Simulation summary

Sr2TeBrCl in P3m1 was studied in DD-RSH-CAM, where its theoretical bandgap equals 4.65 eV.
Within DFT (r2SCAN), Mg3ZnO4 in Pmm2 ((001)-plane biaxial strain: +3%) is found to have a theoretical bandgap of 2.42 eV.
half-Heusler YNiBi was studied in GW (G₀W₀@PBE) (remark: doubtful: the step to a band edge, which was taken from another method's bands, may not hold here), where its theoretical bandgap equals 0.71 eV.
AgAlSe2 in R-3m was studied in DD-r2SCANH, where its theoretical bandgap equals 2.03 eV. In the lab, AgAlSe2 (chalcopyrite, I-42d) shows a band gap of 2.55 eV.